Simulation summary

Task: estimate the GGA-PBEsol result for CaRhAl5 [P4/mmm].
Answer: electrical resistivity at 300 K 14.7 micro-ohm cm

Task: estimate the r2SCAN meta-GGA result for TiNbMo4 [F-43m].
Answer: D_calc 8.570 g cm⁻³, mean nearest-neighbour distance 2.769 Å, a 7.408 Å and mean bond length between the Mo site and its 6 nearest neighbours 2.619 Å

Q: What does r2SCAN+D3(BJ) give for Td-WSe2?
A: The E − E_2H is 94.38 meV atom⁻¹.

Task: estimate the GGA-PBEsol result for ZrNbSiC [P63mc] (on the lattice of ZrNbAlC).
Answer: computed bandgap 0.00 eV

Task: estimate the GGA-PBEsol result for rock-salt LaSb [Fm-3m].
Answer: a 6.450 Å, D_calc 6.453 g cm⁻³, mean nearest-neighbour distance 3.225 Å and mean separation ⟨d⟩ between antimony and its 6 closest neighbors 3.225 Å
When LaSb (Fm-3m) is measured, a = 6.475 Å (NaCl type).

Q: What does DFT-LDA give for Rb2NaKH4 [Cmmm] (remark: without LO-TO splitting)?
A: The highest Γ-point phonon frequency is 877 cm-1.

Q: What does HSE06 hybrid DFT give for Al2S2Se [Immm]?
A: The frequency of the lowest Γ-point optical mode (negative values denote imaginary frequencies) is 63.78 cm-1.

Task: estimate the r2SCAN meta-GGA result for Ti6HfNb2In3 [Cmmm].
Answer: mean atomic volume 18.7 Å3/atom